Compound, System, Functional, Remark, Initial-state O 1s core-level shift (CLS) from the mean O binding energy in the defect-free film [eV], Defect-induced initial-state shift in the O 1s binding energy of the same atom [eV]
amorphous InGaZnO4 generated with a cooling rate of 3 K/ps, "O atom (neighbours In at 2.16 Å (which has 6 O), In at 2.18 Å (6 O), In at 2.19 Å (6 O); 3.76 Å from the defect) at an O vacancy (charge 0; the missing O was bonded to 2 Ga and 1 Zn; nearest metals Zn at 1.4 Å, Ga at 1.6 Å, Ga at 2.6 Å, Ga at 3.2 Å and Zn at 3.5 Å)", r2SCAN, not checked against measurements; a learned potential made the glass; with the core hole its sign may differ, -0.30, -0.46
"amorphous mixed oxide of indium, gallium and zinc in the atomic proportions 1:3:2", "O atom (bonded to 1 In, 1 Ga and 2 Zn; 2.96 Å from the defect) at interstitial H (charge +1; as a hydroxyl; nearest metals Zn at 2.5 Å, In at 2.7 Å, Zn at 2.8 Å, Ga at 3.0 Å and Zn at 3.0 Å)", r2SCAN, "not checked against measurements; a learned potential made the glass; without the cell's charged background, about 0.2 eV higher per unit of positive charge; with the core hole its sign may differ", 0.54, -0.05